aluminum nitride (AlN), substitutional tin on the aluminum site, sublattice concentration 1/24
functional: TPSS
net spin moment of the cell: 0.926 μB
largest spin moment on one atom: 0.156 μB

orthorhombic Sn$_4$PbSeTe$_4$ (#42), substitutional antimony on the tellurium site (site 2 of 4), sublattice concentration 1/12
functional: r2SCAN+rVV10
remark: doubtful: the moment doesn't fit the electron count, so bands are partly filled on this k-mesh
net spin moment of the cell: 0.544 μB
largest spin moment on one atom: 0.110 μB

orthorhombic ordered Sn$_{0.5}$Ge$_{0.5}$O$_2$ (#65), neutral tin vacancy defect, calculated in a cell of 24 atoms
functional: DFT (PBEsol)
net spin moment of the cell: 3.963 μB
largest spin moment on one atom: 0.647 μB

InGaN2 (R3m), neutral Ga vacancy, 28-atom cell
functional: revPBE
net spin moment of the cell: 2.986 μB
largest spin moment on one atom: 0.220 μB

orthorhombic lithium metasilicate (Li$_2$SiO$_3$) (#36), neutral antisite lithium on the silicon sublattice, calculated in a cell of 36 atoms
functional: PBEsol+D3(BJ)
net spin moment of the cell: 3 μB
largest spin moment on one atom: 1.124 μB

cubic Ba$_2$ZrSnO$_6$ (barium zirconium tin oxide) (#225), neutral tin vacancy defect, calculated in a cell of 40 atoms
functional: DFT (PBE)
remark: doubtful: the moment doesn't fit the electron count, so bands are partly filled on this k-mesh
net spin moment of the cell: 3.333 μB
largest spin moment on one atom: 0.423 μB

orthorhombic lead tin fluoride (PbSnF$_4$) (#20), substitutional antimony on the tin site, sublattice concentration 1/4
functional: HSE06 hybrid DFT
remark: doubtful
net spin moment of the cell: 0.000 μB
largest spin moment on one atom: 0.000 μB

trigonal VSiC$_2$ (#156), substitutional aluminum on the silicon site, sublattice concentration 1/9
functional: DFT-LDA
remark: doubtful
net spin moment of the cell: 3.987 μB

CaB6 (Pm-3m), Hf substituting for Ca, 1 in 8
functional: DFT (PBEsol)
remark: doubtful
net spin moment of the cell: 0.275 μB
largest spin moment on one atom: 0.060 μB

tetragonal ordered Sc$_{0.25}$Ga$_{0.5}$Al$_{0.25}$N (#111), neutral aluminum vacancy defect, calculated in a cell of 32 atoms
functional: DFT (PBE)
net spin moment of the cell: 3 μB
largest spin moment on one atom: 0.414 μB

tetragonal ordered Hf$_{0.5}$Zr$_{0.5}$O$_2$ (#115), substitutional nitrogen on the oxygen site (next to 2 Zr), sublattice concentration 1/16
functional: DFT (PBEsol)
net spin moment of the cell: 1 μB
largest spin moment on one atom: 0.503 μB

rhombohedral ordered Cd$_{0.5}$Zn$_{0.5}$S (#160), neutral cadmium vacancy defect, calculated in a cell of 28 atoms
functional: MS2
remark: doubtful: the moment doesn't fit the electron count, so bands are partly filled on this k-mesh
net spin moment of the cell: 1.826 μB
largest spin moment on one atom: 0.218 μB

O3-type sodium chromium disulfide, substitutional phosphorus on the sulfur site, 25% P doping
functional: AM05
remark: doubtful: the moment doesn't fit the electron count, so bands are partly filled on this k-mesh
net spin moment of the cell: 5.25 μB
largest spin moment on one atom: 2.987 μB

CdZnO2 (P3m1), Fe substituting for Zn, under -0.75% of biaxial strain in the (0001) plane (on the ordered crystal's own axes), 1 in 9
functional: DFT (PBEsol)
remark: doubtful: the moment doesn't fit the electron count, so bands are partly filled on this k-mesh
net spin moment of the cell: 4.667 μB
largest spin moment on one atom: 3.800 μB

Al3GaN4 (Pm-3m), O substituting for N (next to 6 Al), 1 in 16
functional: PBE+rVV10L
remark: doubtful
net spin moment of the cell: 0.186 μB
largest spin moment on one atom: 0.028 μB

trigonal ScGa$_2$N$_3$ (scandium gallium nitride) (#156), neutral lithium in an interstitial position, calculated in a cell of 48 atoms
functional: r2SCAN meta-GGA
remark: doubtful: the moment doesn't fit the electron count, so bands are partly filled on this k-mesh
net spin moment of the cell: 0.875 μB
largest spin moment on one atom: 0.073 μB